First-principles data

Calculations on GaPH₃Cl (No. 8) with the Bethe-Salpeter equation (on r2SCAN's bands) yield a BSE-calculated electron–hole binding energy of the lowest-lying spin-singlet exciton of 0.777 eV, an energy separation from S1 to the first bright excitonic state of 0.000 meV, a first bright exciton's total oscillator strength of 5.09 per nm³, an oscillator strength f of the lowest-energy bright exciton, maximized over light polarization of 15.3 per nm³ and a singlet–triplet exchange splitting of the lowest exciton of 237.1 meV.
Calculations on TaCsSeF₄ (No. 40) with the Bethe-Salpeter equation (on r2SCAN's bands) yield a BSE-calculated electron–hole binding energy of the lowest-lying spin-singlet exciton of 1.400 eV, an energy separation from S1 to the first bright excitonic state of 0.000 meV, an E(first non-dark singlet) − E(S1) of 0.000 meV, a first bright exciton's total oscillator strength of 1.39 per nm³, an oscillator strength f of the lowest-energy bright exciton, maximized over light polarization of 4.2 per nm³ and a singlet–triplet exchange splitting of the lowest exciton of 137.7 meV.
Calculations on Sn₂OF₂ (No. 12) with the Bethe-Salpeter equation (on r2SCAN's bands) yield a BSE-calculated electron–hole binding energy of the lowest-lying spin-singlet exciton of 0.352 eV, an energy separation from S1 to the first bright excitonic state of 0.000 meV, an E(first non-dark singlet) − E(S1) of 0.000 meV, a first bright exciton's total oscillator strength of 2.24 per nm³, an oscillator strength f of the lowest-energy bright exciton, maximized over light polarization of 6.7 per nm³ and a singlet–triplet exchange splitting of the lowest exciton of 426.4 meV.
With the Bethe-Salpeter equation (on r2SCAN's bands), we obtain for SbF₃ (No. 5) a BSE-calculated electron–hole binding energy of the lowest-lying spin-singlet exciton of 1.481 eV, an energy separation from S1 to the first bright excitonic state of 0.000 meV, a first bright exciton's total oscillator strength of 7.80 per nm³, an oscillator strength f of the lowest-energy bright exciton, maximized over light polarization of 23.4 per nm³ and a singlet–triplet exchange splitting of the lowest exciton of 1115.0 meV.
With the Bethe-Salpeter equation (on r2SCAN's bands), we obtain for Rb₂NO₂Cl (No. 26) a BSE-calculated electron–hole binding energy of the lowest-lying spin-singlet exciton of 4.027 eV, an energy separation from S1 to the first bright excitonic state of 2684 meV, a first bright exciton's total oscillator strength of 0.15 per nm³, an oscillator strength f of the lowest-energy bright exciton, maximized over light polarization of 0.5 per nm³ and a lowest-exciton singlet-triplet energy gap ΔEST of 1109.1 meV.